Computed values

HSE06 predicts that a neutral Sb-on-Au antisite defect in monoclinic Sr2Au2Sb (space group C2/m) (30-site supercell, all Δμ = 0 relative to the elemental phases) (remark: doubtful: it includes the strain energy of another functional's geometry) has a formation energy of -0.42 eV.